| Crystal | Space group | System | Theory | Remark | Result | experimental value |
|---|---|---|---|---|---|---|
| YSi | No. 63 | V_Y–V_Si complex | RPBE | the same calculation in r2SCAN missed its lab check on diffusion in compounds | E_f,eff (300 °C, stoichiometric composition) 3.15 eV | - |
| gas-phase dissociative electron attachment e⁻ + BCl3(PMe3) → BCl3⁻ + PMe3 | - | - | PBE0-D3(BJ)//ωB97X-D3(BJ) | not checked against measurements | reaction threshold energy from thermochemistry at 0 K 0.82 eV | - |
| Si-I | - | Tl_Si center, in its lowest form at each charge | HSE06 | - | E(0/−1) - E_VBM 0.20 eV; shift per unit pressure of the (0/-1) defect level measured from the valence band edge, E_T − E_V -3 meV/GPa; rate of change with pressure of E_C − E_T for the (0/-1) level -14 meV/GPa | Si (Fd-3m): defect level above the valence band = 260 meV (for Tl, acceptor, substitutional) |
| low quartz (SiO2) | - | nearest-neighbor S_O–P_Si pair, charge +1, C1 symmetry | r2SCAN | - | average P–O bond length over 3 bonds to the defect P 1.540 Å; net integrated spin magnetization 0 μB | - |
| aqueous Si-Si bond oxidation reaction Si(SiH3)F2-SiH3 + H2O2 (cluster model of silicon) | - | 3 further explicit waters, etchant at 1 mol/L, multistep oxidation | DLPNO-CCSD(T)/CBS//B3LYP-D4 plus ωB97M-V/SMD solvation | this method missed its lab check | free energy of activation ΔG_act (25 °C, max. rise from reactants or any prior minimum) 70.3 kJ mol⁻¹; log10 of the Eyring rate constant per bond (s⁻¹) at 25 °C and 1 M etchant 0.5 | - |
| decomposition of surface-bound SiCl(CH3)3 to surface-bound Si(CH3)3 and chlorine adatom on Cu(111) | - | - | RPBE//rev-vdW-DF2 | not checked against measurements | reaction energy at infinite separation of the adsorbed species 0.39 eV | - |
| amorphous In-Ga-Zn oxide (In:Ga:Zn = 1:4:1) | - | metal atom (of those within 4 Å) whose 1s level changes most at interstitial H (charge +1) | r2SCAN | such values missed their lab check; a learned potential made the glass; some sites include a lasting rearrangement of the glass | magnitude of the ⁷¹Ga quadrupole coupling constant C_Q, averaged over 7 sites where the metal is Ga 19.0 MHz; magnitude of the weakest ⁷¹Ga NMR quadrupolar coupling C_Q among 7 such Ga sites 10.4 MHz; magnitude of the strongest ⁷¹Ga NMR quadrupolar coupling C_Q among 7 such Ga sites 26.6 MHz; 1σ site-to-site scatter of the unsigned ⁷¹Ga quadrupole coupling C_Q (e²qQ/h) for 7 sites where the atom in question is Ga 5.2 MHz | - |
| a-In-Ga-O (cation ratio In:Ga = 1:1) | - | O atom (bonded to 3 In and 1 Ga at 1.87 to 2.61 Å), defect-free, quenched sample 3 | LAK on r2SCAN geometries | such values missed their lab check; a learned potential made the glass | ¹⁷O quadrupole coupling C_Q (eQV_zz/h) 3.36 MHz | - |
| O vacancy in the vicinity of the a-InGaZnO4/a-SiO2 interface (model no. 2) | - | 5.7 Å into the amorphous SiO2 from interface 2, at a site bonded to 2 Si, Fermi level at the VBM of amorphous InGaZnO4, against O2 molecules | r2SCAN | one site in one model; not converged with the cell's size; not checked against measurements | defect formation energy in charge state +1 4.24 eV | - |
| ion-pair production in the gas phase (e + SnH2(NH3) → NH3⁺ + SnH2⁻ + e) | - | - | B2GP-PLYP-D3(BJ)//ωB97X-D3(BJ) | not checked against measurements | reaction threshold energy from thermochemistry at 0 K 9.74 eV | - |
| amorphous phase of InGaZnO4 (3 K/ps quench) | - | Ga atom (bonded to 4 O; 2.00 Å from the defect) at an O vacancy (charge +2; the missing O was bonded to 2 Ga and 1 Zn; nearest metals Ga at 1.9 Å, Zn at 1.9 Å, Ga at 2.0 Å, Zn at 3.2 Å and Zn at 3.3 Å) | LAK on r2SCAN geometries | such values missed their lab check; a learned potential made the glass; the sign means little, as η is near 1 | ⁷¹Ga quadrupolar coupling constant C_Q -29.6 MHz | - |
| decomposition step of surface-bound cyclic C(CHC)CHCHCHCH to cyclic C(CHC)CCHCHCH plus adsorbed H on Ir(111) | - | - | r2SCAN+rVV10//rev-vdW-DF2 | not checked against measurements | reaction energy at infinite separation of the adsorbed species 0.48 eV | - |
| amorphous Si3N4 with 4.3 NH2 and 4.3 NH per 100 Å² of surface | - | reaction [C2H3O2]* + Ru(cymene)(chd) → [C2H3O2]Ru(cymene)* + chd (Ru(cymene)(chd) = (1,3-cyclohexadiene)(p-cymene)ruthenium) at a full inhibitor layer of acetic acid (bound by AcOH + NH2* → C2H3O2* + NH3; 4.3 per nm²), less one molecule per cell,, 1.16 nm² cell | ωB97M-V//r2SCAN+rVV10 | not checked against measurements; its edge-sharing tetrahedra may be unusually reactive; one patch of a glass that a learned potential made; the slab has a lower form | overall reaction energy, separated reactants to separated products 1.24 eV | - |
| the reaction SiH3F* → SiH2F* + H* on Si-terminated tetragonal WSi2(112) | - | - | harmonic transition-state theory on optB88-vdW//rev-vdW-DF2 | the same calculation in rev-vdW-DF2 missed its lab check on barriers | log10 k_fwd (s⁻¹) at 200 °C 8.4; log10 k_fwd (s⁻¹) at 300 °C 8.9; log10 k_fwd (s⁻¹) at 400 °C 9.3; base-10 logarithm of the per-site reverse rate constant in s⁻¹ at 300 °C and unit coverages 0.2; log10 of the probability of reaction per surface impingement from the gas at 300 °C -3.3 | - |
| gas-phase reaction MoH2Cp2 + cyclo[OSiH2OSiH2] → MoH(OSiH2OSiH3)Cp2 | - | second reactant: a molecular model of a siloxane ring of two Si; surface modeled: silica | ωB97X-D3(BJ) | - | Mo···H separation in the product after cleavage of this bond 4.38 Å; Mayer's bond order for the ruptured molybdenum-hydrogen bond in the reaction product 0.00; length of the newly formed Mo–O bond in the product 2.07 Å; Mayer bond order of the new Mo-O bond in the product 0.63; length of the newly formed Si–H bond in the product 1.49 Å; Mayer bond order of the new Si-H bond in the product 0.94 | - |
| the first intermediate in the aqueous cleavage of the Si-O bond of SiF3-OPO(OH)2 (a cluster model of phosphosilicate glass) by water (helped by H3PO4) | - | 3 further explicit waters, etchant at 1 mol/L, associative path; at this point: adduct | B3LYP-D4/C-PCM | - | interatomic distance r(Si-O) for the bond to the departing group 1.656 Å | - |
| P solute at the (10-13)[1-210] STGB in hcp Ru | - | substituting for Ru, 2.25 solute atoms per nm² | PBEsol + Landauer transport | the same calculation in r2SCAN missed its lab check on pure metals' clean boundaries; may not be converged | increase in resistance-area product over the clean boundary 0.137 fΩ m²; specific resistance 0.458 fΩ m²; R̄ 44.4 %; ballistic Landauer conductance per unit area 0.9710 ×10¹⁵ S/m² | - |
| 5-atom molybdenum nucleus on the clean monoclinic HfO2(-111) surface | - | lowest form found, unreacted with the surface | r2SCAN+rVV10 | this method missed its lab check | energy per metal atom referenced to the bulk phase of the metal 2.44 eV; E_b/n relative to isolated gas-phase atoms (positive = bound) 3.55 eV; ΔE of fission into supported clusters of size 3 and 2 3.10 eV | - |
| Al5W | P6322 | randomly placed W atoms on Al sites, 6.2 per 100 lattice sites, or 8% of the Al sites | PBEsol | - | typical W–W nearest-neighbor distance 2.78 Å; typical d_NN(W→Al) 2.70 Å; typical Al–Al nearest-neighbor distance 2.72 Å | - |
| reaction SiN(CH3)2* → N(CH3)2* + Si* on Si-terminated HfSi(210) (axes b < c < a) | - | - | rev-vdW-DF2 | - | stretched N-Si bond length in the TS geometry (bond breaking) 2.78 Å; magnitude of the TS imaginary frequency with the slab atoms held fixed 98 cm-1; total net Bader charge of the adsorbed species in the TS geometry -0.80 e; zero-point energy correction to the forward activation energy -0.06 eV | - |
| gaseous GaMe(OMe)2 | - | - | PBE0-D3(BJ) | - | permanent dipole moment 1.94 D; HOMO level -7.47 eV; calculated HOMO-LUMO separation 6.92 eV; ZPE 313.4 kJ mol⁻¹; standard-state entropy at 298 K 418 J/(mol K); strongest IR band position (harmonic) 1120 cm-1 | - |
| dissociation of gas-phase Hf(NCO)⁻ into Hf and NCO⁻ | - | - | ωB97M-V//ωB97X-D3(BJ) | not checked against measurements; an atom's spin-orbit lowering may be too small | reaction energy for dissociation at 0 K 2.17 eV | - |
| gas-phase proton-transfer reaction TiF4 + HI → TiF3I + HF | - | - | transition-state theory with Eckart tunneling on CCSD(T)//ωB97X-D3(BJ) | the same calculation in ωB97M-V missed its lab check on rates; its basis overbinds saddles with such heavy atoms, so the barrier is probably too low | log10 k at 100 °C (high-pressure limit, k in cm³ molecule⁻¹ s⁻¹) -21.7; log10 k at 200 °C (high-pressure limit, k in cm³ molecule⁻¹ s⁻¹) -19.8; log10 k at 300 °C (high-pressure limit, k in cm³ molecule⁻¹ s⁻¹) -18.5; log10 k at 400 °C (high-pressure limit, k in cm³ molecule⁻¹ s⁻¹) -17.6 | - |
| amorphous In-Ga-Zn-O (In:Ga:Zn = 3:1:1) | - | Ga atom (bonded to 4 O; 3.78 Å from the defect) at interstitial H (charge -1; as H on metal; nearest metals In at 1.8 Å, Zn at 1.9 Å, Ga at 2.7 Å, In at 2.9 Å and In at 3.3 Å) | r2SCAN | such values missed their lab check; a learned potential made the glass; usually not the lowest form at this charge | ⁷¹Ga quadrupolar coupling constant C_Q -13.1 MHz; η_Q 0.85 | - |
| two-atom system of uncharged Tc and Tl in free space | - | lowest electronic state found, spin-unrestricted | scalar-relativistic r2SCAN | - | ⟨S^2⟩ at 0.4 Å separation 2.01; ⟨S^2⟩ at 0.45 Å separation 6.01; ⟨S^2⟩ at 0.5 Å separation 2.01; ⟨S^2⟩ at 0.6 Å separation 0.00; ⟨S^2⟩ at 0.7 Å separation 0.00; ⟨S^2⟩ at 0.8 Å separation 0.00 | - |
| Ti5Si3 | No. 193 | vacancy-assisted Mo migration, on Ti's site, paired with a vacancy of Ti | PBEsol on r2SCAN geometries | not checked against measurements | solute–vacancy binding energy (positive = attractive) 0.04 eV | - |
| gas-phase reaction Ir(C2H4)2Cp → Ir(C2H4)Cp + C2H4 | - | - | CCSD(T)//PBE0-D3(BJ) | not checked against measurements | ΔH_r(T = 298 K) 205.6 kJ mol⁻¹ | - |
| fragmentation of adsorbed CH3NH into CH3 and NH adspecies on Si-terminated Mo5Si3(110) | - | - | harmonic transition-state theory on rev-vdW-DF2 | this method missed its lab check on barriers | log10 k_fwd (s⁻¹) at 200 °C -10.8; log10 k_fwd (s⁻¹) at 300 °C -6.5; log10 k_fwd (s⁻¹) at 400 °C -3.5; base-10 logarithm of the per-site reverse rate constant in s⁻¹ at 300 °C and unit coverages -10.8 | - |
| Σ57 (445)[1-10] symmetric tilt grain boundary in fcc Rh | - | - | r2SCAN | not checked against measurements | ideal work of separation referenced to relaxed pristine surfaces 3.68 J m⁻²; work of separation of the perfect crystal along the grain boundary planes 4.81 J m⁻² | - |
| amorphous In-Ga-Zn oxide (In:Ga:Zn = 5:1:3) | - | O atom (bonded to 3 In; 3.19 Å from the defect) at interstitial H (charge -1; as a hydroxyl; nearest metals Zn at 2.4 Å, Ga at 2.5 Å, In at 2.6 Å, In at 2.7 Å and In at 2.8 Å) | HSE06 on r2SCAN geometries | such values missed their lab check; a learned potential made the glass; metals trap two of the electrons, and in HSE06 such forms are almost never as stable as charge +1 | ¹⁷O quadrupole coupling C_Q (eQV_zz/h) 5.70 MHz | - |
| HfO2 in the tetragonal P42/nmc structure with Er replacing 6.25% of the cations, charge-balanced by vacancies on 1.56% of the O sites | - | stress-free, one quasi-random Hf30Er2O63 cell | r2SCAN+rVV10 | this method missed its lab check | energy relative to the polar o-phase (Pca2_1) 41.4 meV per formula unit | - |
| two-atom system of uncharged Y and Tc in free space | - | lowest electronic state found, positive if the Tc end is positive | scalar-relativistic r2SCAN | - | μ at 1.3 Å separation -0.12 D; μ at 1.4 Å separation -0.64 D; μ at 1.5 Å separation -1.20 D; μ at 1.6 Å separation -1.75 D; μ at 1.8 Å separation -2.50 D; μ at 2 Å separation -2.56 D | - |